Simulation summary

pristine monoclinic HfO2(-111), surface Hf atom (bonded to 6 O, and to Cl of the adsorbate; 1.3 Å below the adsorbate-free surface's top heavy atom; one of 4 alike) beside reacted SiMeCl3 (split into CH3Cl2Si (on Hf and O) and Cl (on Hf)), at a coverage of 0.76/nm² by r2SCAN+rVV10 (remark: other products may be lower) -> shortest bond length Hf-O 2.05 Å, longest bond length Hf-O 2.19 Å, bond length Hf-Cl (to the adsorbate) 2.61 Å